Calculated properties

Calculations on monoclinic InAl3N3As (space group Cm) (at the lattice parameters of InAl3N3P) with DFT-r2SCAN yield a density of states N(E) averaged over approximately E_F ± 0.2 eV of 0.098 states/eV per atom.